Simulation summary

At the r2SCAN+U level, olivine-type CaFeSiO4 shows a bulk modulus of 115 GPa.

According to r2SCAN+rVV10, Ag2SiTeS2 (Imm2) has a theoretical least direct gap of 1.15 eV.

At the r2SCAN+rVV10 level, La2 O6 S1 (C2/c, No. 15) shows a volume of 13.6 Å³ per atom.

At the DFT-HSE06 level, Al2 Bi1 P1 (I-42d, No. 122) shows a theoretical band gap of 1.46 eV.

According to DFT-r2SCAN, a (0 2 1)-oriented surface of Ca2 Cu3 Ge5 (Ibam, No. 72) has a surface energy of 0.84 J/m².

At the r2SCAN+rVV10 level, Cd2 P2 Se6 (C2/m, No. 12) shows a bulk modulus of 28 GPa.

According to the study of adsorption in BEEF-vdW (on RPBE's structures), a (1 1 4)-oriented surface of Ni2 Sb2 Sr1 (I4/mmm, No. 139) has a spread of the adsorption energy of H over BEEF-vdW's ensemble of 0.13 eV, a spread of the adsorption energy of S over BEEF-vdW's ensemble of 0.21 eV and a spread of the adsorption energy of H less that of S over BEEF-vdW's ensemble of 0.24 eV.

At the RPBE level, the (110) surface of Ni3Zn22 (C2/m) (remark: relaxed again to a volume 9% larger than its try's) shows an adsorption energy of CO by RPBE of -1.16 eV.